First-principles data

- the gas-phase abstraction Rh(EtCp)(cod) + H → Rh(cyclo[C(CH2CH2)CHCHCHCH])(cod) + H2, cod: 1,5-cyclooctadiene: ωB97X-D3(BJ) H-H distance (new bond in the second product) 0.76 Å, H-H Mayer bond order (new bond in the second product) 1.00
- amorphous form of InGaZnO4, O atom (bonded to 2 In and 2 Zn; to 3 In without the defect; 2.61 Å from the defect) at an O vacancy with one H 2.3 Å away (charge -1; as H on metal; the missing O was bonded to 3 In and 1 Ga; the metals nearest to the vacant site are In at 1.9 Å, In at 1.9 Å, Ga at 2.1 Å, In at 2.6 Å and Ga at 3.6 Å): r2SCAN (remark: not checked against measurements; a learned potential made the glass; it may ionize in a larger cell; metals trap two of the electrons, and in HSE06 such forms are almost never as stable as charge +1; without the cell's charged background, about 0.2 eV higher per unit of positive charge; with the core hole its sign may differ) initial-state O 1s binding-energy shift (relative to its element's mean in the defect-free film) -0.32 eV, initial-state O 1s binding-energy shift (relative to the same atom without the defect) -0.04 eV
- the gas-phase ligand exchange Ti(CH3)3F + Al(CH3)3 → Ti(CH3)4 + Al(CH3)2F: ωB97X-D3(BJ) reaction entropy at 298 K and 1 bar 1.0 J/(mol K), zero-point contribution to the reaction enthalpy -3.4 kJ/mol
- amorphous multicomponent oxide with In, Ga and Zn cations in a mole ratio of 10:1:1, Zn atom (bonded to 4 O; 3.71 Å from the defect) at an O vacancy (charge 0; the missing O was bonded to 2 In and 1 Ga; nearest metals In at 1.7 Å, Ga at 1.8 Å, In at 2.6 Å, Zn at 3.7 Å and Ga at 3.8 Å): r2SCAN (remark: not checked against measurements; a learned potential made the glass; with the core hole its sign may differ) initial-state Zn 1s binding-energy shift (relative to its element's mean in the defect-free film) 0.26 eV, initial-state Zn 1s binding-energy shift (relative to the same atom without the defect) -0.08 eV
- HCl adsorbed on Si-terminated IrSi(011) (axes b < a < c) precovered with 12.7 F per nm², 1.57 nm² cell: rev-vdW-DF2 (remark: the surface itself rearranges; the layer rearranges into a lower form than its reference; the layer has a lower arrangement that the search missed; the search may have missed a lower arrangement of the layer; may include a further rebuilding of the surface; the layer is metastable) net Bader charge on the adsorbate 0.01 e, work function change on adsorption 0.15 eV, highest harmonic wavenumber of the adsorbate 2841 cm-1
- AlI3(ads) on (Al,Sc)-terminated Al3Sc(111) with preadsorbed Al (16.4 nm⁻²), 1.16 nm² cell: r²SCAN+rVV10//rev-vdW-DF2 (remark: the same calculation in rev-vdW-DF2 missed its lab check on clean surfaces; the surface itself rearranges; the layer rearranges into a lower form than its reference; an adsorbed state may be short-lived) adsorption energy (negative if bound) -2.25 eV, change in adsorption energy from the clean surface (positive if weaker) 0.28 eV
- amorphous In-Ga oxide (In:Ga = 1:1), In atom (neighbours O at 2.11, 2.11, 2.13, 2.17, 2.27 and 2.37 Å; nearest metal In at 3.16 Å; 4.71 Å from the defect) at an O vacancy holding one H (charge 0; as H on metal; the missing O was bonded to 2 In and 1 Ga; nearest metals Ga at 2.0 Å, In at 2.0 Å, In at 2.1 Å, In at 3.7 Å and Ga at 3.7 Å): r2SCAN (remark: not checked against measurements; a learned potential made the glass; it may ionize in a larger cell; this method's Ga and In couplings were 30 to 70% too small in two measured radicals; the isotropic part lacks core polarization; this form is never the stable one in HSE06) isotropic ¹¹⁵In hyperfine coupling 178 MHz, principal ¹¹⁵In hyperfine value (smallest in size) 176 MHz, principal ¹¹⁵In hyperfine value (middle in size) 176 MHz, principal ¹¹⁵In hyperfine value (largest in size) 182 MHz
- free-standing graphene with a 16-atom hole (four rings, fused as in pyrene) whose 10 rim atoms each carry one F, in a periodic sheet of 122 atoms: HSE06-D3(BJ) on r²SCAN+rVV10 geometries (remark: the spin state depends on the k-mesh) net spin moment 0.95 μB
- gas-phase reaction CH2CNCCH → CHCNC + CH2: a collision-limit estimate on ωB97M(2)//PBE0-D3(BJ) with Lindemann falloff (remark: not checked against measurements; the products need a change of spin) log10 of an upper bound on the rate constant in s⁻¹ (300 °C, in 100 Pa of N2) -18.3
- amorphous MgSiO3, reaction Mg-O + NH3 → Mg-NH2 + H-O of one molecule with one Mg-O bond, at one 1.96 Å bond picked as typical, with the attacked Mg bonded to 4 O, and the leaving O to 1 Si and 3 Mg at angles of 90°, 95° and 156° to the bond: PBE0-D3(BJ) on r²SCAN+rVV10 geometries (remark: not checked against measurements; a learned potential made the glass; other bonds change too; the search is unsure in glasses with a metal) energy of the molecule beside the bond before it reacts (relative to the free gas and the empty glass) 0.64 eV
- cubic AlPt in #198, unsupported 0.73-nm-thick nanosheet with (100) faces, made, 6 atomic layers, both faces Al/Pt-terminated and cut 0.92 Å above the next Al/Pt layer, with 4.2 Cl atoms/nm² adsorbed in an ordered layer on the top face, 300 K, current along the more conductive in-plane <100> axis: RPBE on rescaled r²SCAN geometries (remark: not checked against measurements) ballistic conductance per width 3.71 G₀/nm, ballistic conductance per cross-sectional area 0.388 ×10¹⁵ S/m², ratio to the bulk's ballistic conductance per area 1.67, ratio to the bulk's conductivity (at the same constant relaxation time) 1.58, ratio to the clean film's ballistic conductance (along the same crystal direction) 0.793
- amorphous Ga-Zn mixed oxide with a molar Ga-to-Zn ratio of 1:2, Ga atom (neighbours O at 1.82, 1.83 and 1.85 Å; H at 1.71 Å; nearest metal Zn at 3.07 Å; 1.71 Å from the defect) at an O vacancy holding one H (charge +1; as H on metal; the missing O was bonded to 3 Ga; nearest metals Ga at 1.8 Å, Ga at 1.9 Å, Ga at 2.5 Å, Zn at 3.4 Å and Zn at 3.6 Å): r2SCAN (remark: not checked against measurements; a learned potential made the glass; includes a lasting rearrangement of the glass; without the cell's charged background, about 0.2 eV higher per unit of positive charge; with the core hole its sign may differ) initial-state Ga 1s binding-energy shift (relative to its element's mean in the defect-free film) 0.73 eV, initial-state Ga 1s binding-energy shift (relative to the same atom without the defect) 0.51 eV
- monoclinic HfO2 in #14, O-site P, threefold O site, charge +1, P relaxed off the site, like an interstitial beside a vacancy, no free-carrier scattering, 1e20 defects/cm³: r²SCAN + T-matrix and Boltzmann transport (remark: this method missed its lab check on dopants that give free carriers; the defect's scattering is probably a little low; the host's anharmonic force constants fit less well than usual) mean phonon-defect scattering rate from the force-constant change alone (1.5 THz) 7.5 ns⁻¹, mean phonon-defect scattering rate from the force-constant change alone (2 THz) 29 ns⁻¹, mean phonon-defect scattering rate from the force-constant change alone (3 THz) 72 ns⁻¹, mean phonon-defect scattering rate from the force-constant change alone (4 THz) 86 ns⁻¹, mean phonon-defect scattering rate from the force-constant change alone (6 THz) 130 ns⁻¹, mean phonon-defect scattering rate from the force-constant change alone (8 THz) 130 ns⁻¹
- monoclinic O2Zr, Zr-site Ti complexed with Zr-site La, charge -2, spin 1/2, about C1 symmetry: DD-PBE0 on HSE06 geometries net spin on all the La atoms 0.00 electrons, net spin on all the O atoms 0.08 electrons, net spin on all the Ti atoms 0.89 electrons, net spin on all the Zr atoms 0.03 electrons
- gas-phase dissociative ionization e⁻ + Ti(C5Me5)H3 → Ti(C5Me5)H2⁺ + H + 2 e⁻: ωB97M-V//ωB97X-D3(BJ) (remark: not checked against measurements) thermochemical threshold energy at 0 K 8.95 eV
- the aqueous equilibrium [Ag(H2O)5]⁺ + C10H12N2O8⁴⁻ ⇌ [Ag(C10H12N2O8)(H2O)]³⁻ + 4 H2O, ligand, in any protonation state: ethylenediaminetetraacetate: ωB97M-V/SMD//B3LYP-D4 with no outer waters (remark: this method missed its lab check; the method's mean absolute error on like measurements is 9.3 log units; a structure keeps a stray imaginary mode) log10 of the binding constant at 25 °C 20.8, standard Gibbs energy of reaction at 25 °C -118.6 kJ/mol
- reaction Ir(hfac)(CO)2(g) + chd(g) → Ir(s) + 7/6 C6H6(g) + 2 CF3CHO(g) + 2 CO(g), chd: 1,3-cyclohexadiene, hfac: hexafluoroacetylacetonate: CCSD(T) with measured sublimation enthalpies reaction enthalpy at 298 K 1.23 eV
- α-cristobalite SiO2(101) slab with single (Q3) silanols at a coverage of 4.9 nm⁻², surface O atom (bonded to H and Si, and to In of the adsorbate; donating an H bond to O; 0.1 Å below the adsorbate-free surface's top heavy atom) beside the adsorbed product of the step O-InMe2* + NH3 → O-InMe(NH2)* + CH4 (earlier: InMe3 binds at O-H and loses Me as CH4), coverage 0.61 per nm²: r²SCAN on r²SCAN+rVV10 geometries (remark: the product may have lower forms) Bader charge of O (ground state) -1.47 e, Bader charge of O (with the core hole, counting its charge) -0.91 e
- excess Ru atom in non-crystalline Ge2As3Se5, charge 0, mean over cells: HSE06 on r²SCAN geometries (remark: not checked against measurements; a learned potential made the glass; the guest binds to a flaw of the glass in some cells; the glass settles at the lowest site, which raises the barrier; a lower path may be missing) barrier to migrate 10 Å from its lowest site 2.53 eV
- SiH3 adsorbed on the Si-terminated CoSi2(111) surface pre-covered by 9.9 Cl nm⁻², 1.12 nm² cell: rev-vdW-DF2 (remark: the surface itself rearranges; the layer rearranges into a lower form than its reference; an adsorbed state may be short-lived; the layer has a lower arrangement that the search missed; may include a further rebuilding of the surface) shortest bond from adsorbate Si to surface Si 2.43 Å, longest Si-H bond length within the adsorbate 1.49 Å
- bare W(110), C atom (bonded to H and 2 C, and to W of the surface; C-C 1.47 to 1.49 Å, C-surface W 2.11 Å) of intact adsorbed Mo(C6H6)2, coverage 0.88 per nm²: r²SCAN ΔSCF on r²SCAN+rVV10 geometries (remark: not checked against measurements; partly dissociated, with a bond stretched by over 18%) core-level C 1s binding-energy shift (relative to C bonded to H, 2 C and Mo in gaseous Mo(C6H6)2, after adding the adsorbate-free surface's work function) -1.08 eV, initial-state part of the C 1s shift (relative to C bonded to H, 2 C and Mo in gaseous Mo(C6H6)2, after adding the adsorbate-free surface's work function) 1.36 eV, final-state (screening) part of the C 1s shift (relative to C bonded to H, 2 C and Mo in gaseous Mo(C6H6)2, after adding the adsorbate-free surface's work function) -2.44 eV
- bixbyite In2O3 in Ia-3, Te on O's site, net spin 1 μB at charge +3 and 0 μB at charge +2, in a metastable form at charge +3: HISS (remark: it has rearranged away from the named sites; one charge is never the lowest (negative U); the host also self-traps holes; such values missed their lab check) vertical emission energy if radiative (hole capture at charge +2) 0.09 eV, vertical photoionization energy (hole release from charge +3) 2.34 eV
- amorphous multicomponent oxide with In, Ga and Zn cations in a mole ratio of 4:2:3, In atom (bonded to 6 O; 3.75 Å from the defect) at interstitial H (charge +1; as a hydroxyl; nearest metals In at 2.6 Å, In at 2.7 Å, In at 2.8 Å, In at 2.9 Å and Ga at 3.1 Å): HSE06 on r²SCAN geometries (remark: such values missed their lab check, which had only other elements; a learned potential made the glass) quadrupole coupling C_Q of ¹¹⁵In 232 MHz
- bond scission in Ti(CH3)Cl3* yielding Ti(CH2)Cl3* + H* on TiSi2(111) (Strukturbericht C54, Si-terminated, 8.8 preadsorbed Si* per nm²), 1.36 nm² cell: harmonic transition-state theory on r²SCAN+rVV10//rev-vdW-DF2 (remark: the same calculation in rev-vdW-DF2 missed its lab check on clean surfaces' barriers; only an estimate, as no saddle converged; may be too fast, as any rise to the separated fragments isn't counted) log10 of the forward rate constant in s⁻¹ (200 °C) 2.0, log10 of the forward rate constant in s⁻¹ (300 °C) 3.7, log10 of the forward rate constant in s⁻¹ (400 °C) 4.9, log10 of the reaction probability per collision from the gas (300 °C) -9.1